Calculated properties

* tetragonal ordered CsCl0.8I0.2 [No. 123]: PET-MAD-S 1.6 (machine-learned potential) average volume per atom 44.1 Å³/atom
* FeCoPtNi [Pmmm], at 1.5 GPa: EAM (force field) average volume per atom 11.6 Å³/atom